Calculated properties

| Compound | Space group | Case | Theory | Result |
|---|---|---|---|---|
| tetragonal molybdenum digermanide | - | -1% isotropic strain within the (001) plane | GGA-PBEsol | near-Fermi-level density of states (DOS, window half-width ≈ 0.2 eV) 0.251 states/eV per atom; average Fermi velocity 4.107 10⁵ m/s; energy relative to the unstrained structure 4.096 meV atom⁻¹; mean in-plane stress (negative in compression) -4.245 GPa |
| AgZn5AlSn | R3m | - | PBE+D3(BJ) | near-Fermi-level density of states (DOS, window half-width ≈ 0.2 eV) 0.325 states/eV per atom |